DFT results

Formula, Symmetry, Case, Theory, Remark, Result
lone Na adatom on suspended monolayer graphene with a Stone-Wales defect, -, -, RPBE on r2SCAN+rVV10 geometries, not checked against measurements, barrier to pass through the sheet from where it lands 8.21 eV
gaseous SnF4(SMe2), -, name: (dimethyl sulfide)tetrafluorotin, binary-encounter-Bethe (BEB) theory on Hartree-Fock orbitals with an ωB97M-V threshold, not checked against measurements, total electron-impact ionization cross section at 100 eV 14.2 Å²; total electron-impact ionization cross section at 200 eV 12.3 Å²; total electron-impact ionization cross section at 500 eV 7.72 Å²; total electron-impact ionization cross section at 1000 eV 4.81 Å²
bare Ru(0001), -, "reaction Mo(C6H6)2 → C12H11Mo* + H* (by C-H scission), 1.01 nm² cell", r2SCAN+rVV10, this method missed its lab check on barriers; a structure isn't fully relaxed; crowded by its periodic images, transition-state energy (relative to the separated reactants) -3.37 eV
dehydrated amorphous SiO2 surface exposing strained silicon atoms and bearing 1.4 free OH groups per square nanometer, -, "C atom (in C2H4O; bonded to H, O and C, and to O of the surface) of reacted MeCHO (inserted into a surface Si-O bond), 0.69 nm⁻² coverage", r2SCAN ΔSCF on r2SCAN+rVV10 geometries, "not checked against measurements; one small patch, and a learned potential made the glass; the surface is metastable, as it has a lower form; other products may be lower", "core-level C 1s binding-energy shift (relative to C bonded to H, O and C in gaseous MeCHO) -0.14 eV; initial-state part of the C 1s shift (relative to C bonded to H, O and C in gaseous MeCHO) 1.29 eV; final-state (screening) part of the C 1s shift (relative to C bonded to H, O and C in gaseous MeCHO) -1.43 eV"
shorted MIM capacitor with a wurtzite Al0.67Sc0.33N(0001) dielectric and Al(111) electrodes, -, "single-domain film of 16 cation layers, minority cations ordered in zigzag chains, sharp interfaces, fcc Al electrodes strained to the film lattice", PBEsol on r2SCAN+rVV10 geometries, the same calculation in r2SCAN+rVV10 missed its lab check; an electrode reconstructed; includes any change in the interface's bonding, change in the electron barrier on polarization switching (pointing away from the electrode minus toward it) -0.17 eV
"Si(110), with one H on each top Si atom", -, "etch step (*Si)(*SiH)2SiCl + HCl(g) → (*Si)(*SiH)SiCl2 + *SiH2 (HCl breaking the Si-Si chain bond), 1.25 nm² cell", transition-state theory on r2SCAN+rVV10, this method missed its lab check on barriers, "log10 of the rate of crossing the barrier in s⁻¹ (from the gas at 1 Torr, per free site, 25 °C) -27.8; log10 of the rate of crossing the barrier in s⁻¹ (from the gas at 1 Torr, per free site, 250 °C) -14.6; log10 of the rate of crossing the barrier in s⁻¹ (from the gas at 1 Torr, per free site, 600 °C) -7.4; log10 of the rate constant of crossing the barrier in s⁻¹ (from the adsorbed state, 25 °C) -21.5; log10 of the rate constant of crossing the barrier in s⁻¹ (from the adsorbed state, 250 °C) -7.2"
(0001) surface of β-Si3N4 with NH2 and NH coverages of 6.0 and 6.0 nm⁻², -, "N atom (in C6H16HfN2; bonded to 2 C and Hf; one of 2 alike) of the adsorbed product of the step N-H* + N-Hf(NEtMe)3* → (N)2Hf(NEtMe)2* + HNEtMe (earlier: Hf(NEtMe)4 binds at N-H and loses NEtMe as HNEtMe), 0.67 nm⁻² coverage", r2SCAN ΔSCF on r2SCAN+rVV10 geometries, not checked against measurements; the product may have lower forms, core-level N 1s binding-energy shift (relative to N bonded to 2 C and Hf in gaseous Hf(NEtMe)4) -1.29 eV; initial-state part of the N 1s shift (relative to N bonded to 2 C and Hf in gaseous Hf(NEtMe)4) -0.51 eV; final-state (screening) part of the N 1s shift (relative to N bonded to 2 C and Hf in gaseous Hf(NEtMe)4) -0.78 eV
otherwise H-covered Ge(110), -, "gain peak (mostly the antisymmetric stretch of H bonded to Ge and Si) in the infrared difference spectrum (after less before, reacting groups only, field normal to the surface, 20 cm-1 line width) of the step SiH3* → SiH* + H2(g) (at two bonded surface atoms (Ge-SiH3 and Ge-H)), 1.4 nm² cell", r2SCAN+rVV10, "not checked against measurements; this method's intensities are noisy on Si and Ge, and weak ones by twofold or more; the product may have lower forms", "infrared intensity gained (per cell, as that of one line of the same height) 29 km/mol"
the aqueous equilibrium [Al(H2O)6]³⁺ + H2NSO3⁻ ⇌ [Al(H2NSO3)(H2O)5]²⁺ + H2O, -, "ligand, in any protonation state: sulfamate", r2SCAN-D4/SMD//B3LYP-D4 with no outer waters, the same calculation in ωB97M-V/SMD missed its lab check; the method's mean absolute error on like measurements is 8.8 log units, log10 of the binding constant at 25 °C 4.5
Ti, "P6_3/mmc, #194", V substituting for Ti at the I2 intrinsic stacking fault on (0001), r²SCAN, an electronic state is unsure; this method probably overstates the magnetism, magnetic moment of V (on the site nearest the fault plane) 1.84 μB; magnetic moment of V (far from the fault) 1.76 μB
amorphous In-Ga mixed oxide with a molar In-to-Ga ratio of 3:1, -, "O atom (neighbours Ga at 1.91 Å (which has 5 O), Ga at 1.93 Å (5 O), In at 2.13 Å (5 O); 3.03 Å from the defect) at an O vacancy (charge 0; the missing O was bonded to 1 In and 2 Ga; nearest metals Ga at 2.0 Å, In at 2.0 Å, Ga at 2.7 Å, Ga at 3.2 Å and In at 3.5 Å), spectral broadening 1 eV, measured ZnO peak used as the energy calibration standard", r2SCAN with a full core hole, not checked against measurements; a learned potential made the glass, peak cross-section of the O K-edge absorption (1st of 3 peaks) 1.16 Mb; peak cross-section of the O K-edge absorption (2nd of 3 peaks) 0.70 Mb; peak cross-section of the O K-edge absorption (3rd of 3 peaks) 0.47 Mb
gas-phase reaction GaF3(NCMe) → GaF3 + MeCN, -, NCMe: acetonitrile, CCSD(T)//PBE0-D3(BJ), -, bond dissociation enthalpy at 298 K 113.0 kJ/mol